At the DFT-PBEsol level, NiAs-type palladium monotelluride (remark: doubtful) shows an in-plane Drude plasma frequency of 5.441 eV.